Crystal	Space group	Case	Functional	Remark	Result
ordered W₀.₅Mo₀.₅	Cmmm	(010) face, 11.1 Å film	GGA-PBE	-	density of states within about 0.2 eV of the Fermi level 0.733 states/eV per atom
orthorhombic molybdenum monoboride	-	-	r²SCAN	-	density of states within about 0.2 eV of the Fermi level 0.413 states/eV per atom; mean Fermi velocity 6.211 10⁵ m/s
dimanganese phosphide (Mn₂P)	P6̄2m	(101̄0) face, 5.2 Å film	GGA-PBEsol	-	density of states within about 0.2 eV of the Fermi level 0.817 states/eV per atom; spin polarisation near the Fermi level -4.97 %; largest spin moment on one atom 2.526 μB
molybdenum(IV) oxide (MoO₂)	Fd3̄m	(001) face, 8.1 Å film	BLYP	-	density of states within about 0.2 eV of the Fermi level 0.516 states/eV per atom
IrPtSi₂	P2₁/m	(010) face, 3.5 Å film	DFT-LDA	-	density of states within about 0.2 eV of the Fermi level 0.469 states/eV per atom
TaTiSi₂	Cmmm	(100) face, 3.6 Å film	PW91	doubtful	density of states within about 0.2 eV of the Fermi level 1.172 states/eV per atom
RhCuAl4	I422	(100) surface, 8.9 Å film	GGA-PBEsol	doubtful	density of states within about 0.2 eV of the Fermi level 0.396 states/eV per atom
TiCu	-	(001) film, about 12 Å thick, with W for the outermost Ti	PW91	-	density of states within about 0.2 eV of the Fermi level 0.915 states/eV per atom